compound	system	method	remark	In 1s binding energy shift in the initial-state approximation, relative to the In mean in the pristine film [eV]	initial-state In 1s core-level shift (CLS) from the same atom's binding energy in the pristine structure [eV]
amorphous InGaZnO4	In atom (bonded to 6 O; 2.23 Å from the defect) at an O vacancy (charge +2; the missing O was bonded to 3 In and 1 Zn; nearest metals In at 2.2 Å, Zn at 2.3 Å, In at 2.4 Å, In at 2.6 Å and Ga at 3.1 Å)	r²SCAN	not checked against measurements; a learned potential made the glass; without the cell's charged background, about 0.2 eV higher per unit of positive charge; with the core hole its sign may differ	0.96	0.55